Formula & System & Functional & Remark & Result \\
\hline
wurtzite-type ZnO with beryllium substituted on 8.33% of the cation sites & (0001) film at 0% biaxial strain, one quasi-random Zn44Be4O48 cell, lowest unconstrained path found for polarization reversal in 48 formula units & HSE06 on r²SCAN+rVV10 geometries & - & computed bandgap (at the transition state) 2.8 eV \\
polar orthorhombic (Pca21) Hf0.75Zr0.25O2 with Mg on 3.12% of the cation sites and compensating vacancies on 1.56% of the O sites & stress-free, one quasi-random Hf23Zr8MgO63 cell, uniform polarization reversal with oxygen crossing the cation planes, through Pbcm & HSE06 on r²SCAN+rVV10 geometries & - & computed bandgap (at the transition state) 5.0 eV \\
m-phase ZrO2 (P21/c) containing lanthanum at 9.38% and vanadium at 9.38% of all cations & stress-free, one quasi-random Zr26La3V3O64 cell & HSE06 on r²SCAN+rVV10 geometries & not checked against measurements & computed bandgap (counting any defect levels) 3.5 eV \\